r2SCAN predicts that a (001) slab of TiW3 (#71) has a specific surface energy of 3.18 J/m².